DFT results

Q: What does Tersoff (force field) give for ordered Si0.25Ge0.75 (P3m1) ((0001) in-plane biaxial strain of +3%)?
A: The E_strain is 22.36 meV atom⁻¹ and the mean in-plane normal stress in the tension-positive convention is 5.178 GPa.

Q: What does DFT-PBEsol give for Ge3N4 (I-43d)?
A: The average volume per atom is 11.3 Å3/atom.

Q: What does DFT-r2SCAN give for Te (Pm-3m) (-3% uniaxial strain along [110], other dimensions held)?
A: The DOS within ~0.2 eV of E_F is 0.536 states/eV per atom, the mean Fermi velocity ⟨v_F⟩ is 15.89 10⁵ m/s and the uniaxial stress (+ tensile, − compressive) is -2.328 GPa.

Q: What does EAM (force field) give for Fe2Co3Ni3 (Pmmm)?
A: The Hill-averaged shear modulus G_H is 60.42 GPa and the Young's modulus E in the Hill approximation is 161.1 GPa.

Q: What does DFT-PBEsol give for ordered Hf0.5Zr0.5GeO4 (I-4m2)?
A: The elastic stiffness c13 is 142.7 GPa, the elastic stiffness c33 is 446.7 GPa, the elastic stiffness c44 is 88.09 GPa, the ν_H is 0.317, the aggregate compressional wave velocity V_P is 7.102 km s⁻¹ and the transverse sound velocity v_t of the polycrystalline aggregate is 3.675 km s⁻¹.

Q: What does DFT-r2SCAN give for InScN2 (P3m1) (remark: doubtful)?
A: The direction-averaged hole mass m_h (harmonic mean) is 0.584 m_0.

Task: estimate the DFT-PBEsol result for iron diboride (P6/mmm) (-1.2% uniaxial deformation along [0001]).
Answer: mean transverse strain ε_trans 0.339 %

As measured, TiO2 (rutile, P42/mnm) has a bulk modulus of 215.5 GPa (adiabatic, ultrasonic).
Task: estimate the DFT-PBE result for titanium dioxide (Fd-3m).
Answer: B_0 90 GPa

Task: estimate the MACE-MPA-0 (machine-learned potential) result for ordered In0.5GaAl0.5S3 (Cm).
Answer: formation energy from the elements -0.62 eV atom⁻¹

Q: What does DFT-PBE give for InGaSeTe (P4/mmm)?
A: The frequency of the lowest Γ-point optical mode (negative values denote imaginary frequencies) is -79.59 cm⁻¹.

Task: estimate the DFT-r2SCAN result for TiMoS3 (P21/m) ((001) in-plane biaxial strain of -0.75%).
Answer: a 6.091 Å, b lattice parameter 3.261 Å, unit cell dimension c 8.771 Å, theoretical density 4.746 g/cc, mean nearest-neighbor separation 2.389 Å and shortest center-to-vertex distance in the Mo coordination polyhedron 2.340 Å

Q: What does MACE-MPA-0+D3(BJ) (machine-learned potential) give for ZrGeSi2O8 (P2/m) (remark: without LO-TO splitting)?
A: The top zone-centre optical mode is 860 cm⁻¹.

Q: What does DFT-PBEsol give for a free-standing 2D crystal of ScBiSe2Te (remark: doubtful)?
A: The electron affinity (EA) is 4.76 eV.

Task: estimate the DFT-PBE result for Ag2MnGeSe4 (I-42m) (remark: not the ground state; doubtful: it includes the strain energy of another functional's geometry).
Answer: formation energy from the elements -0.14 eV atom⁻¹

Q: What does SevenNet-l3i5 (machine-learned potential) give for Ni4MgSi (P-6m2) (remark: without LO-TO splitting)?
A: The top zone-centre optical mode is 368 cm⁻¹.

Task: estimate the revPBE+D3 result for Al4GeO8 (C2/m).
Answer: average electron effective mass 0.44 m_0